* BiIn2SbTe6 (Cm), +4.5% shear strain between [100] and [010]: OFR2 (remark: doubtful: the k-mesh, or the interpolation on it, may be too coarse) density of states within about 0.2 eV of the Fermi energy 0.091 states/eV per atom